Relaxed structures from a DFT study of interstitial O near the interface of amorphous Al2O3 on amorphous InGaZnO4

They can include metastable forms and reference structures, such as a clean host or a free molecule. Learned potentials proposed many of the starting structures, and made any amorphous part.

A periodic cell (Al104Ga40In40O317Zn40, charge -2), relaxed in HSE06:
541
Lattice="11 11 0 -11 11 0 0 0 25.6374" pbc="T T T"
Ga -2.674 3.719 0.249
O -3.44 9.457 0.219
O 0.249 9.888 0.231
O 0.211 20.892 0.247
O 7.548 9.444 0.261
Ga -2.703 14.741 0.283
In 2.565 3.955 0.483
In 2.578 14.938 0.492
O 5.66 7.177 0.617
Zn -4.121 11.205 0.636
Zn 6.792 11.188 0.62
Zn -7.507 11.543 0.639
O -5.284 7.208 0.687
Zn 3.562 11.507 0.667
In -7.422 7.519 1.042
In -1.615 9.039 1.034
O -2.019 16.321 1.038
O -2.04 5.295 1.107
In -0.089 6.09 1.089
In 3.547 7.504 1.101
O 1.345 7.67 1.132
Ga -5.323 16.307 1.07
Ga 5.68 16.303 1.076
In -0.045 17.12 1.119
O 1.376 18.703 1.094
In -1.623 20.059 1.088
O -5.158 14.221 1.173
O 5.796 14.19 1.184
O 3.824 5.382 1.313
O 3.824 16.403 1.278
O -1.958 2.66 1.614
Zn -0.047 2.873 1.587
O -7.677 9.816 1.578
O 3.31 9.75 1.575
O -7.974 13.202 1.616
O 3.038 13.189 1.629
O -1.929 13.689 1.613
Zn -0.017 13.863 1.592
O 0.348 0.938 1.726
O 0.382 11.94 1.705
Zn -9.555 9.636 1.809
Zn 1.439 9.619 1.817
O 0.894 4.465 2.174
O 5.62 11.281 2.201
O 0.911 15.454 2.168
O -5.183 11.28 2.327
O -1.34 7.515 2.522
O -2.189 10.537 2.487
O -1.347 18.495 2.529
O 8.818 10.488 2.609
Ga -5.174 13.1 2.561
Ga 5.783 13.057 2.562
O -4.629 5.548 2.869
Zn -2.553 5.763 2.941
O -4.602 16.584 2.854
Zn -2.557 16.761 2.885
O -6.712 7.705 3.058
O 4.338 7.702 3.1
Ga -0.625 11.274 3.073
Ga 10.384 11.281 3.129
In 4.308 9.887 3.428
Ga -8.146 13.016 3.42
Ga 2.856 12.999 3.425
Zn -2.186 2.801 3.518
O 0.419 9.716 3.495
In -6.726 9.873 3.453
Zn -2.135 13.852 3.525
O 0.425 20.694 3.494
O 1.119 6.724 3.745
O 1.09 17.695 3.677
O 7.136 12.93 3.813
O -3.828 13.047 3.815
Ga 1.36 4.873 3.95
Ga -0.23 7.957 3.931
O 4.61 13.635 3.901
O -6.391 13.668 3.859
Ga 1.373 15.854 3.941
Ga -0.24 18.937 3.949
Zn 5.02 15.636 3.992
Zn -5.984 15.688 3.978
In -3.612 10.894 4.121
O -8.089 11.345 4.128
O 2.919 11.327 4.112
O -1.72 15.563 4.248
O 1.649 3.002 4.349
O -1.722 4.488 4.273
Zn 2.939 7.114 4.327
In -4.979 7.314 4.255
In 6.063 7.367 4.323
In 7.51 10.887 4.325
Zn 2.895 18.106 4.257
O -4.965 9.37 4.391
O 6.079 9.434 4.383
O 1.661 13.99 4.361
O -0.915 1.423 4.538
O -0.873 12.449 4.471
O 3.232 16.167 4.547
O 3.224 5.166 4.558
O -3.1 6.892 4.994
Zn -9.383 10.153 5.025
Zn 1.637 10.158 5.025
O -8.008 8.816 5.129
O -3.098 17.956 5.122
O 3.024 8.844 5.153
O -2.247 10.077 5.507
Ga -5.284 13.401 5.485
Ga 5.721 13.363 5.532
O -4.816 15.204 5.523
O 6.196 15.162 5.529
Zn 0.094 2.912 5.631
O -0.364 8.115 5.726
O 8.812 10.092 5.742
Zn 0.145 13.953 5.675
O -0.328 19.08 5.738
O 0.841 4.892 5.872
O -4.429 11.864 5.921
O 0.872 15.893 5.853
In -2.759 5.005 5.955
In -2.747 16.029 5.961
O -5.914 6.816 6.109
O 5.053 6.858 6.126
O 6.671 11.912 6.076
In 2.773 4.007 6.341
In 2.807 15.022 6.343
In -1.214 11.54 6.484
In -2.337 8.231 6.554
O -6.857 13.306 6.554
O 4.14 13.305 6.585
Zn 0.305 6.551 6.696
O -10.111 10.709 6.748
O 0.852 10.75 6.718
Zn 0.32 17.514 6.715
In -2.257 19.222 6.729
In 9.842 11.513 6.777
In -7.089 8.279 6.925
In 3.926 8.346 6.966
O -1.26 13.6 7.022
O -1.262 2.596 7.096
Zn -8.241 11.917 7.073
Zn 2.746 11.93 7.129
O 1.481 2.507 7.151
O 1.504 13.55 7.196
O -1.596 6.318 7.346
O -6.817 10.377 7.28
Zn -5.36 5.396 7.404
O 4.203 10.425 7.351
Zn -5.368 16.409 7.381
O -1.548 17.246 7.382
O 1.759 7.72 7.605
O 1.808 18.636 7.599
In -4.613 10.827 7.664
O -3.558 4.458 7.797
O -3.93 8.818 7.802
In 6.447 10.86 7.828
O -3.56 15.45 7.795
O 7.063 8.834 7.892
Ga 0.843 9.326 7.92
Ga 0.867 20.235 7.888
O 3.985 4.489 7.952
O 3.983 15.497 7.987
O -2.549 11.433 8.145
O 8.479 11.441 8.433
In -2.892 13.572 8.501
Ga -6.571 13.728 8.515
O -0.826 19.892 8.512
O -0.849 9.084 8.628
O -4.901 12.905 8.627
In 8.083 13.594 8.56
Ga 4.388 13.735 8.559
O 6.071 12.947 8.692
In 0.263 3.054 8.786
In 0.283 14.045 8.827
Zn -2.436 5.569 8.995
O -6.77 8.329 9.023
Zn -2.41 16.51 9.027
O 4.225 8.366 9.072
O -7.647 12.17 9.07
O 3.314 12.205 9.125
Ga -7.093 10.218 9.169
Ga 3.903 10.261 9.239
O -5.074 6.113 9.293
O 5.906 6.125 9.267
O -9.004 9.748 9.326
O 1.988 9.796 9.362
O -0.04 1.092 9.461
O -1.523 3.871 9.628
Zn 2.279 7.627 9.571
In -4.687 8.154 9.647
O -0.023 12.12 9.552
O -1.527 14.796 9.633
Zn 2.274 18.577 9.582
In 6.317 8.138 9.704
O -5.291 10.416 9.778
O 5.667 10.489 9.907
O 1.704 3.915 9.97
In -1.627 10.954 9.985
Zn -9.327 11.524 10.034
Ga -0.991 7.942 10.134
O 1.679 14.932 10.055
Ga -0.998 18.951 10.124
O -2.657 7.101 10.212
Zn 1.668 11.535 10.168
O -2.644 18.061 10.228
O 0.501 6.944 10.346
O -6.467 14.451 10.33
Ga 4.717 5.308 10.38
O 4.516 14.441 10.394
Ga 4.724 16.301 10.407
O 0.504 17.967 10.438
In 9.396 11.225 10.465
Zn -4.856 12.279 10.544
Zn 6.039 12.437 10.634
O -2.902 12.534 10.579
O 7.995 12.756 10.7
O 3.223 6.446 10.773
O 3.243 17.436 10.775
Ga 2.893 3.017 11.146
Ga 2.862 14.056 11.243
O -1.221 9.409 11.292
O -1.234 20.387 11.328
In 1.264 5.369 11.554
O -8.814 12.406 11.629
In -1.808 3.104 11.715
O 2.179 12.439 11.742
In -1.761 13.863 11.727
In 1.201 16.366 11.662
O -5.096 8.509 11.905
O 5.933 8.485 11.927
O -7.607 9.361 11.861
O 3.433 9.402 11.885
O -5.539 5.947 12.05
O 5.452 5.95 12.022
Zn -3.472 6.379 11.993
Ga -6.749 7.533 11.988
Ga 4.242 7.556 11.996
Zn -3.427 17.282 11.979
O 0.024 3.714 12.214
O -5.784 12.294 12.211
O -0.021 14.716 12.295
O -2.928 4.635 12.45
Zn -6.032 10.39 12.397
Zn 5.071 10.384 12.383
O 5.247 12.306 12.359
O -2.869 15.52 12.373
O -0.876 1.052 12.546
O 2.866 4.234 12.487
O 2.877 15.306 12.557
O -0.862 12.126 12.79
Ga 0.953 1.246 12.96
Ga -1.18 8.975 13.101
Ga 0.961 12.273 13.109
Ga -1.182 19.907 13.145
O -2.712 7.849 13.17
O -2.678 18.752 13.215
Ga -8.705 9.074 13.335
Zn 4.297 4.99 13.443
O 0.582 8.322 13.359
Ga 2.32 9.161 13.364
O 3.303 7.352 13.53
Zn 4.392 15.954 13.503
O 3.303 18.327 13.521
O 0.557 19.255 13.46
O 0.696 5.657 13.572
Ga -4.322 8.513 13.743
Ga -5.103 13.118 13.676
O -3.255 13.212 13.75
O 0.571 16.633 13.695
Ga 6.706 8.434 13.77
Ga 5.958 13.094 13.83
O 7.828 13.238 13.828
O -9.48 10.741 13.852
Al 0.17 4.04 14.007
O 6.352 10.216 14.009
O -4.758 10.277 14.004
O 1.549 10.775 13.981
O -5.131 14.938 14.042
Al -3.209 15.062 14.04
Al -3.181 4.121 14.131
Al 0.091 14.999 14.1
O 5.921 14.899 14.157
O 0.974 2.469 14.274
O 1.043 13.539 14.377
Al 0.68 7.022 14.595
O -1.496 10.003 14.568
O 9.51 9.957 14.614
O -1.455 3.941 14.723
In 9.357 12.088 14.712
Al 0.652 17.987 14.727
In -1.717 12.122 14.786
O -1.544 14.759 14.834
O -3.456 16.556 15.025
O -3.487 5.594 15.124
O 5.759 7.477 15.112
O -7.894 9.232 15.085
O 3.099 9.229 15.115
O -5.273 7.742 15.155
Al -7.264 7.513 15.333
O -5.727 12.481 15.33
O 4.098 5.692 15.392
O -0.823 7.316 15.432
Al 3.657 7.527 15.386
O 4.212 16.699 15.425
O 5.32 12.419 15.48
Al -9.056 10.45 15.595
Al -4.842 10.97 15.627
O 1.967 6.798 15.739
Al 1.966 10.424 15.743
Al 6.231 10.888 15.662
Al -5.156 16.579 15.694
O -0.795 18.27 15.68
O 3.064 3.411 15.836
O 2.03 17.763 15.751
O 3.059 14.389 15.894
Al 1.414 2.518 16.038
O 0.721 4.272 15.956
Al -5.096 5.471 15.954
Al -1.156 9.002 15.994
Al 2.438 5.071 16.105
Al -2.317 6.53 16.113
Al 1.393 13.506 16.148
O 0.662 15.273 16.122
Al 2.489 16.047 16.124
Al -2.372 17.507 16.091
Al -1.197 20.004 16.15
O 7.861 11.344 16.209
O -3.216 11.368 16.188
O -8.747 11.995 16.277
O 0.489 20.682 16.331
O -0.476 1.917 16.389
O 8.137 8.243 16.365
O -2.777 8.301 16.383
O 0.463 9.646 16.413
O 2.26 11.991 16.399
Al -6.428 13.753 16.412
O 5.516 9.576 16.507
O -0.488 12.876 16.459
Al -1.076 3.784 16.563
Al 4.467 13.625 16.578
Al -1.186 14.572 16.675
O -5.26 15.059 16.743
O -5.477 9.8 16.766
O -2.725 3.07 16.892
Al 6.42 8.109 16.882
Al -4.49 8.245 16.868
O 5.631 14.972 16.934
O -1.638 5.389 17.229
O -2.941 13.829 17.233
O -2.06 16.144 17.2
O -4.392 6.472 17.3
O -7.053 7.697 17.296
O 3.991 7.735 17.329
O -4.337 17.302 17.304
Al 8.181 12.418 17.532
Al -3.739 15.351 17.593
O -8.251 10.176 17.697
Al -6.783 9.33 17.842
O 2.73 10.102 17.774
Al -3.135 12.171 17.761
O 2.401 5.258 17.876
Al 4.378 9.491 17.944
O -6.71 12.926 17.923
O 2.499 16.228 17.888
O 1.551 2.575 18.027
Al 6.994 14.642 17.971
Al 1.007 20.596 18.028
Al 0.967 9.526 18.143
Al -8.361 12.049 18.124
O 1.476 13.576 18.101
O 4.096 12.946 18.161
Al 2.534 11.972 18.3
Al 2.713 17.904 18.317
Al 2.763 6.924 18.356
O -0.866 20.11 18.413
O -0.608 3.552 18.454
O 1.279 7.836 18.543
O 6.825 12.972 18.47
O -0.722 14.525 18.508
O 1.332 18.963 18.538
Al -0.071 1.817 18.617
O 5.477 10.812 18.557
Al 1.12 15.309 18.642
O 6.521 8.382 18.692
O -4.31 8.511 18.681
O -0.814 9.103 18.654
O -4.537 11.547 18.65
O 9.364 11.847 18.681
Al -0.167 12.803 18.677
Al 1.166 4.281 18.761
O -10.132 11.197 18.796
O 0.772 11.199 18.789
O -1.732 11.84 18.754
O 0.086 16.759 18.898
Al -3.833 6.742 19.03
Al -3.865 17.742 19.135
O -3.567 4.763 19.228
Al -1.605 5.041 19.152
Al -1.58 16.062 19.185
Al -0.351 18.452 19.228
O -2.097 6.826 19.309
Al -0.379 7.452 19.348
Al 5.367 12.434 19.318
O -3.579 15.752 19.316
O -2.112 17.857 19.277
O 0.171 5.673 19.449
Al 9.419 10.305 19.549
Al -5.896 12.513 19.473
O -6.47 9.367 19.637
Al -1.522 10.349 19.678
O 4.365 9.143 19.847
Al -4.626 9.962 19.774
Al 6.187 9.835 19.878
O -7.675 11.897 19.88
O 3.417 17.775 19.941
O 3.468 6.63 19.964
O 2.875 11.637 20.159
O -5.071 6.432 20.305
O 7.925 10.025 20.349
O 0.431 1.891 20.411
O 2.012 4.045 20.353
O 5.956 6.369 20.431
O 1.85 15.264 20.353
O -3.03 10.168 20.496
O 0.388 12.939 20.459
O -5.032 13.804 20.466
O 5.8 14.03 20.5
Al -6.175 7.794 20.717
Al -10.073 11.175 20.672
Al 1.028 11.225 20.682
Al 4.77 7.666 20.831
O 1.755 9.501 20.8
O -8.957 9.759 20.841
O 5.868 11.551 20.845
Al -4.864 15.608 20.82
O -1.475 4.584 20.908
Al -7.263 10.487 20.932
O -5.452 11.361 20.885
O -1.289 15.743 20.922
Al 6.063 15.748 20.858
Al 3.4 10.123 21.015
O 0.059 18.511 20.96
O -0.628 21.369 21.007
Al 2.903 5.391 21.053
O -0.154 7.554 21.097
O -0.615 10.538 21.117
Al 2.89 16.52 21.06
Al 1.278 2.917 21.501
Al -0.126 5.733 21.538
O -4.833 8.801 21.468
O 6.138 8.805 21.534
Al 1.289 13.994 21.463
O 4.355 4.554 21.696
Al 6.531 12.946 21.704
Al 1.632 19.171 21.748
Al 1.44 8.05 21.806
Al -4.41 12.656 21.811
O 4.302 15.72 21.756
Al 0 16.803 21.763
O 1.667 6.213 22
O -7.412 8.222 22.002
O 3.49 8.242 22.058
Al -3.418 9.621 22.12
Al 7.617 9.598 22.052
O 1.746 17.309 22.14
O -2.754 13.349 22.247
O 8.188 13.325 22.296
O -3.826 15.83 22.327
O -3.892 4.864 22.353
Al -2.13 15.193 22.389
Al -2.188 4.18 22.459
O 1.074 11.395 22.521
O -10.056 11.453 22.488
O 2.672 13.485 22.529
O 0.334 3.894 22.566
O -8.346 13.412 22.563
O 0.381 14.965 22.605
O 3.882 10.872 22.671
Al -0.389 10.255 22.845
O -7.17 10.913 22.753
Al -0.43 21.203 22.809
Al -6.885 14.322 22.932
Al 4.114 14.41 22.927
O -1.94 20.013 22.9
O -1.253 5.936 22.975
O -1.964 9.096 22.989
O -4.012 11.116 22.999
O 7.13 11.002 23.145
O -5.42 13.351 23.133
O 5.574 13.412 23.133
O -1.237 16.931 23.076
O 0.696 8.82 23.314
Al -8.593 11.794 23.299
Al 2.522 11.848 23.276
O 0.744 19.858 23.255
O 5.024 6.496 23.544
Al -6.862 7.963 23.631
Al 5.37 10.814 23.64
O -5.945 6.526 23.72
Al -1.699 7.452 23.685
Al 4.101 7.937 23.661
Al -5.663 10.866 23.707
Al -4.448 16.763 23.703
Al -4.425 5.771 23.768
Al 8.387 12.309 23.759
Al -1.743 18.446 23.751
Al -2.309 12.707 23.852
O 9.905 11.422 24.123
O -1.743 3.695 24.232
O -3.394 7.162 24.201
O -0.99 11.542 24.162
O -1.694 14.529 24.203
O -3.437 18.161 24.193
Al 0.038 3.895 24.268
O 5.322 9.14 24.266
O -5.645 9.169 24.251
Al 0.099 14.906 24.304
O -6.941 14.479 24.693
O 4.048 14.49 24.694
O 2.791 8.006 24.794
O 2.813 19.093 24.757
O 2.163 11.516 24.939
Al 1.005 8.366 25.026
O -8.935 11.482 24.952
Al -5.294 13.644 25.023
Al 5.686 13.638 25.026
Al 1.014 19.402 24.995
O -4.335 4.604 25.141
O 5.147 11.796 25.126
O -4.332 15.615 25.097
O 0.991 5.063 25.183
O -0.758 7.621 25.209
Al -4.459 8.205 25.169
Al 6.528 8.217 25.179
O -5.834 11.815 25.221
O 7.459 12.903 25.17
O -3.509 12.951 25.167
O 0.996 16.108 25.2
O -0.757 18.659 25.213
O 0.472 2.518 25.296
O 0.581 13.552 25.318
Al 0.347 0.713 25.471
Al 0.452 11.721 25.464
